Computed values

polar orthorhombic ZrO2 (space group 29) with a cation-site Ce fraction of 25%, stress-free, one quasi-random Zr24Ce8O64 cell, lowest unconstrained path found for polarization reversal in 32 formula units by PBEsol (remark: not checked against measurements; the polar phase is strongly distorted; its saddle is one of uniform reversal) -> activation barrier for ferroelectric switching 0.3 meV per formula unit
magnesium-doped wurtzite ZnO (16.7% of cation sites), (0001) film at -3% biaxial strain, one quasi-random Zn40Mg8O48 cell, uniform polarization reversal through the layered hexagonal structure by r2SCAN+rVV10 (remark: not checked against measurements) -> activation barrier for ferroelectric switching 379.3 meV per formula unit, relative energy of the reversed state (initial state = 0, dopants not redistributed) -0.1 meV per formula unit
HfO2:(Sc,Nb) in the polar Pca2₁ phase, on 6.25% and 6.25% of cation sites respectively, stress-free, one quasi-random Hf28Sc2Nb2O64 cell, uniform polarization reversal with oxygen crossing the cation planes, through Pbcm by r2SCAN+rVV10 (remark: not checked against measurements) -> activation barrier for ferroelectric switching 156.7 meV per formula unit, relative energy of the reversed state (initial state = 0, dopants not redistributed) 1.1 meV per formula unit, spontaneous polarisation along c, taken as half the switched charge 68.1 μC cm⁻²
polar orthorhombic (Pca21) HfO2 with uncompensated vacancies on 3.12% of the O sites, (111) film at -2% biaxial strain, Hf32O62 cell, uniform polarization reversal with the polar and spacer layers swapping roles by r²SCAN (remark: not checked against measurements) -> activation barrier for ferroelectric switching 64.0 meV per formula unit, relative energy of the reversed state (initial state = 0, dopants not redistributed) 12.5 meV per formula unit, spontaneous polarisation along c, taken as half the switched charge 56.8 μC cm⁻²
Pca21-phase HfO2 with Ce on 6.25% of cation sites, the Ce dopants taking adjacent cation planes normal to the polar phase's c axis in succession, stress-free, Hf30Ce2O64 cell, lowest unconstrained path found for polarization reversal in 32 formula units by r²SCAN (remark: not checked against measurements) -> activation barrier for ferroelectric switching 67.0 meV per formula unit
polar orthorhombic HfO2 whose cation sites are 3.12% Y and 3.12% Sc, with 1.56% of the O sites vacant to compensate, stress-free, one quasi-random Hf30YScO63 cell, lowest unconstrained path found for polarization reversal in 32 formula units by r²SCAN (remark: not checked against measurements) -> activation barrier for ferroelectric switching 55.6 meV per formula unit
polar orthorhombic (Pca21) ZrO2 with Sc on 6.25% of the cation sites and compensating vacancies on 1.56% of the O sites, (111) film at -2% biaxial strain, one quasi-random Zr30Sc2O63 cell, uniform polarization reversal with the polar and spacer layers swapping roles by PBEsol (remark: not checked against measurements) -> activation barrier for ferroelectric switching 36.6 meV per formula unit, relative energy of the reversed state (initial state = 0, dopants not redistributed) 18.8 meV per formula unit, spontaneous polarisation along c, taken as half the switched charge 54.9 μC cm⁻²
polar Pca2₁ HfO2 containing Sr on 3.12% of cation sites together with compensating O-site vacancies on 1.56% of O sites, (001) film at -1% biaxial strain, one quasi-random Hf31SrO63 cell, uniform polarization reversal with oxygen crossing the cation planes, through Pbcm by PBEsol (remark: not checked against measurements) -> activation barrier for ferroelectric switching 155.7 meV per formula unit, relative energy of the reversed state (initial state = 0, dopants not redistributed) -0.2 meV per formula unit, spontaneous polarisation along c, taken as half the switched charge 65.1 μC cm⁻²
polar orthorhombic HfO2 whose cation sites are 6.25% Gd and 3.12% Ce, with 1.56% of the O sites vacant to compensate, stress-free, one quasi-random Hf29Gd2CeO63 cell, uniform polarization reversal with the polar and spacer layers swapping roles by HSE06 on r2SCAN+rVV10 geometries (remark: not checked against measurements; may be too low, as this method's own top may lie elsewhere; another path to the same state is lower) -> activation barrier for ferroelectric switching 50.4 meV per formula unit
boron-doped wurtzite GaN (8.33% of cation sites), (0001) film at +1% biaxial strain, one quasi-random Ga44B4N48 cell, lowest unconstrained path found for polarization reversal in 48 formula units by r2SCAN+rVV10 (remark: not checked against measurements) -> activation barrier for ferroelectric switching 113.3 meV per formula unit
polar Pca2₁ HfO2 containing Ba on 3.12% of cation sites together with compensating O-site vacancies on 1.56% of O sites, (111) film at +3% biaxial strain, one quasi-random Hf31BaO63 cell, uniform polarization reversal with oxygen crossing the cation planes, through Pbcm by HSE06 on r2SCAN+rVV10 geometries (remark: not checked against measurements) -> activation barrier for ferroelectric switching 201.8 meV per formula unit
ZrO2:(Al,Ta) in the polar Pca2₁ phase, on 3.12% and 3.12% of cation sites respectively, stress-free, one quasi-random Zr30AlTaO64 cell, uniform polarization reversal through the tetragonal structure by r²SCAN (remark: not checked against measurements) -> activation barrier for ferroelectric switching 29.2 meV per formula unit, relative energy of the reversed state (initial state = 0, dopants not redistributed) 0.0 meV per formula unit, spontaneous polarisation along c, taken as half the switched charge 48.5 μC cm⁻²